Calculated properties

## low-density a-InGaZnO4 model with ρ = 5.24 g·cm⁻³, Ga atom (bonded to 4 O; 3.09 Å from the defect) at interstitial H (charge -1; as H on metal; nearest metals Ga at 1.5 Å, Ga at 2.8 Å, Zn at 3.0 Å, Ga at 3.1 Å and Zn at 3.7 Å)
r2SCAN results
remark: not checked against measurements; a learned potential made the glass; usually not the lowest form at this charge; without the cell's charged background, about 0.2 eV higher per unit of positive charge; with the core hole its sign may differ
initial-state Ga 1s binding energy relative to the average for gallium in the defect-free film: -0.43 eV
defect-induced initial-state shift in the Ga 1s binding energy of the same atom: -0.10 eV